First-principles data

The point defect Ta$_{\mathrm{i}}$ in α-GaN (charge state +3, free-carrier scattering neglected, defect concentration 1 × 10²⁰ cm⁻³) was studied in PBEsol (partly with r2SCAN force constants) + T-matrix and Boltzmann transport (remark: the same calculation in r2SCAN missed its lab check on dopants that give free carriers; the defect's scattering is probably a little low; rough, as a distortion around the defect is nearly unstable), where its lattice thermal conductivity at 300 K (perpendicular to c) equals 42.9 W/(m K) and its lattice thermal conductivity at 300 K (along c) equals 36.9 W/(m K). Within HSE06 (partly with r2SCAN force constants) + T-matrix and Boltzmann transport, the point defect Re$_{\mathrm{Mg}}$ in MgO [#225] (defect charge +2, spin moment 3 μ$_B$, concentration 1·10²⁰ cm⁻³, neglecting scattering by free electrons and holes) (remark: the same calculation in r2SCAN missed its lab check on dopants that give free carriers; the defect's scattering is probably a little low; leaves out scattering by the defect's spin or reorientation) is found to have a lattice thermal conductivity at 300 K (free paths limited by boundaries to 20 nm) of 15.8 W/(m K), a lattice thermal conductivity at 300 K (free paths limited by boundaries to 100 nm) of 23.3 W/(m K) and a lattice thermal conductivity at 300 K (free paths limited by boundaries to 1000 nm) of 29.5 W/(m K). The point defect W$_{\mathrm{i}}$ in cubic BN (neutral defects at 1e20 cm⁻³) was studied in PBEsol (partly with r2SCAN force constants) + T-matrix and Boltzmann transport (remark: the same calculation in r2SCAN missed its lab check; from a small supercell, whose images affect the defect strongly), where its lattice thermal conductivity at 300 K (free paths limited by boundaries to 20 nm) equals 43.0 W/(m K), its lattice thermal conductivity at 300 K (free paths limited by boundaries to 100 nm) equals 76.0 W/(m K) and its lattice thermal conductivity at 300 K (free paths limited by boundaries to 1000 nm) equals 100 W/(m K). Within HSE06 (partly with r2SCAN force constants) + T-matrix and Boltzmann transport, the point defect C$_{\mathrm{O}}$ in α-Ga$_2$O$_3$ (-1 charge state with 1 unpaired spin, without phonon-carrier scattering, isotropic average) (remark: the same calculation in r2SCAN missed its lab check on dopants that give free carriers; the defect's scattering is probably a little low; leaves out scattering by the defect's spin or reorientation; the change in the bonds probably reaches beyond the atoms calculated) is found to have a lattice thermal conductivity at 300 K (1e17 defects/cm³) of 14.7 W/(m K), a lattice thermal conductivity at 300 K (1e18 defects/cm³) of 14.7 W/(m K), a lattice thermal conductivity at 300 K (1e19 defects/cm³) of 14.6 W/(m K), a lattice thermal conductivity at 300 K (1e20 defects/cm³) of 13.9 W/(m K) and a lattice thermal conductivity at 300 K (1e21 defects/cm³) of 10.5 W/(m K). Within PBEsol (partly with r2SCAN force constants) + T-matrix and Boltzmann transport, Ta on In's site in wurtzite InN [P63mc] (charge +2, no free-carrier scattering, 1e20 defects/cm³) (remark: the same calculation in r2SCAN missed its lab check on dopants that give free carriers; the defect's scattering is probably a little low; from a small supercell, whose images affect the defect strongly; the host's gap nearly or wholly closes in this functional) is found to have a lattice thermal conductivity at 300 K (perpendicular to c) of 66.3 W/(m K) and a lattice thermal conductivity at 300 K (along c) of 69.4 W/(m K). The point defect La$_{\mathrm{In}}$ in bixbyite In$_2$O$_3$ (1 × 10²⁰ cm⁻³ defects in the +2 charge state on C2 indium sites, excluding phonon scattering by free carriers) was studied in HSE06 (partly with r2SCAN force constants) + T-matrix and Boltzmann transport (remark: the same calculation in r2SCAN missed its lab check on dopants that give free carriers), where its lattice thermal conductivity at 300 K (with only the defect's mass change) equals 12.7 W/(m K). Within HSE06 (partly with r2SCAN force constants) + T-matrix and Boltzmann transport, the point defect Na$_{\mathrm{C}}$ in zincblende SiC (charge state +2, 1 unpaired electron, off-center Na, free-carrier scattering neglected, defect concentration 1×10²⁰ cm⁻³) (remark: the same calculation in r2SCAN missed its lab check on dopants that give free carriers; the defect's scattering is probably a little low; leaves out scattering by the defect's spin or reorientation; from a small supercell, whose images affect the defect strongly; rough, as an atom is too loosely held to be harmonic) is found to have a lattice thermal conductivity at 300 K (with only the defect's force-constant change) of 164 W/(m K). Within PBEsol (partly with r2SCAN force constants) + T-matrix and Boltzmann transport, the point defect Pt$_{\mathrm{Ga}}$ in ZnInGaO$_4$ [#160] (orientationally averaged, ordered supercell, defect charge -1, Pt displaced from the lattice site after relaxation, defect density 1e20 cm^-3, excluding scattering by free carriers) (remark: the same calculation in r2SCAN missed its lab check on dopants that give free carriers; the defect's scattering is probably a little low; the real, disordered material conducts heat much less well) is found to have a lattice thermal conductivity at 300 K (free paths limited by boundaries to 20 nm) of 4.29 W/(m K), a lattice thermal conductivity at 300 K (free paths limited by boundaries to 100 nm) of 6.72 W/(m K) and a lattice thermal conductivity at 300 K (free paths limited by boundaries to 1000 nm) of 10.8 W/(m K). Within HSE06 (partly with r2SCAN force constants) + T-matrix and Boltzmann transport, the point defect Nb$_{\mathrm{Ge}}$ in Ge-I (charge state +1, Nb relaxed off-center, resembling an interstitial–vacancy pair, free-carrier scattering neglected) (remark: the same calculation in r2SCAN missed its lab check on dopants that give free carriers; rough, as it's largely extrapolated to long waves; rough, as its electronic state depends on the k-points; the force constants are rough) is found to have a lattice thermal conductivity at 300 K (1e21 defects/cm³) of 12.9 W/(m K). The point defect Co$_{\mathrm{Hf}}$ in m-HfO$_2$ (orientation-averaged, defect charge -2, spin moment 3 μ$_B$, concentration 1·10²⁰ cm⁻³, neglecting scattering by free electrons and holes) was studied in HSE06 (partly with r2SCAN force constants) + T-matrix and Boltzmann transport (remark: the same calculation in r2SCAN missed its lab check on dopants that give free carriers; leaves out scattering by the defect's spin or reorientation; the host's anharmonic force constants fit less well than usual), where its lattice thermal conductivity at 300 K (with only the defect's mass change) equals 12.4 W/(m K). Within PBEsol (partly with r2SCAN force constants) + T-matrix and Boltzmann transport, the point defect H$_{\mathrm{i}}$ in ZnTe [#216] (charge state -1, free-carrier scattering neglected, defect concentration 1 × 10²⁰ cm⁻³) (remark: the same calculation in r2SCAN missed its lab check on dopants that give free carriers; the defect's scattering is probably a little low; rough, as an atom is too loosely held to be harmonic) is found to have a lattice thermal conductivity at 300 K (free paths limited by boundaries to 20 nm) of 2.18 W/(m K), a lattice thermal conductivity at 300 K (free paths limited by boundaries to 100 nm) of 3.85 W/(m K) and a lattice thermal conductivity at 300 K (free paths limited by boundaries to 1000 nm) of 5.91 W/(m K). Within PBEsol (partly with r2SCAN force constants) + T-matrix and Boltzmann transport, the point defect C$_{\mathrm{Al}}$ in zincblende AlSb (charge state -1, free-carrier scattering neglected, defect concentration 1 × 10²⁰ cm⁻³) (remark: the same calculation in r2SCAN missed its lab check on dopants that give free carriers; from a small supercell, whose images affect the defect strongly) is found to have a lattice thermal conductivity at 300 K (with only the defect's mass change) of 39.7 W/(m K). Within r2SCAN + T-matrix and Boltzmann transport, the point defect Cl$_{\mathrm{Si}}$ in diamond cubic Si [#227] (q = +2, 1 unpaired spin, defect density 1e20 cm⁻³, without phonon-carrier scattering) (remark: this method missed its lab check on dopants that give free carriers; leaves out scattering by the defect's spin or reorientation; rough, as an atom is too loosely held to be harmonic; its structure depends on the supercell's size) is found to have a lattice thermal conductivity at 300 K (with only the defect's mass change) of 159 W/(m K) and a lattice thermal conductivity at 300 K (with only the defect's force-constant change) of 45.2 W/(m K). Within r2SCAN + T-matrix and Boltzmann transport, C on N's site in β-Si3N4 [P63/m] (2c (on the threefold axis) N site, charge +1, C relaxed off the site, no free-carrier scattering, 1e20 defects/cm³, averaged over directions) (remark: this method missed its lab check on dopants that give free carriers; this method makes the pure crystal's conductivity far too high) is found to have a lattice thermal conductivity at 300 K (with only the defect's mass change) of 203 W/(m K). Within r2SCAN + T-matrix and Boltzmann transport, the point defect Sr$_{\mathrm{Zn}}$ in zincite (ZnO) (neutral defects at 1e20 cm⁻³) (remark: this method missed its lab check) is found to have a lattice thermal conductivity at 300 K (perpendicular to c) of 28.8 W/(m K) and a lattice thermal conductivity at 300 K (along c) of 31.5 W/(m K). Within PBEsol (partly with r2SCAN force constants) + T-matrix and Boltzmann transport, Co on C's site in C [Fd-3m] (charge -2, 3 unpaired electrons, no free-carrier scattering) (remark: the same calculation in r2SCAN missed its lab check on dopants that give free carriers; leaves out scattering by the defect's spin or reorientation; from a small supercell, whose images affect the defect strongly) is found to have a lattice thermal conductivity at 300 K (1e17 defects/cm³) of 2290 W/(m K), a lattice thermal conductivity at 300 K (1e18 defects/cm³) of 2140 W/(m K), a lattice thermal conductivity at 300 K (1e19 defects/cm³) of 1510 W/(m K) and a lattice thermal conductivity at 300 K (1e20 defects/cm³) of 579 W/(m K). Within HSE06 (partly with r2SCAN force constants) + T-matrix and Boltzmann transport, the point defect Ti$_{\mathrm{i}}$ in cubic GaAs (defect charge +1, spin moment 3 μ$_B$, concentration 1·10²⁰ cm⁻³, neglecting scattering by free electrons and holes) (remark: the same calculation in r2SCAN missed its lab check on dopants that give free carriers; the defect's scattering is probably a little low; leaves out scattering by the defect's spin or reorientation) is found to have a lattice thermal conductivity at 300 K (free paths limited by boundaries to 20 nm) of 5.50 W/(m K), a lattice thermal conductivity at 300 K (free paths limited by boundaries to 100 nm) of 11.2 W/(m K) and a lattice thermal conductivity at 300 K (free paths limited by boundaries to 1000 nm) of 21.0 W/(m K). The point defect P$_{\mathrm{Zn}}$ in zincblende ZnSe (charge state +1, free-carrier scattering neglected, defect concentration 1 × 10²⁰ cm⁻³) was studied in HSE06 (partly with r2SCAN force constants) + T-matrix and Boltzmann transport (remark: the same calculation in r2SCAN missed its lab check on dopants that give free carriers; the defect's scattering is probably a little low; from a small supercell, whose images affect the defect strongly; rough, as an atom is too loosely held to be harmonic), where its lattice thermal conductivity at 300 K (with only the defect's force-constant change) equals 7.16 W/(m K).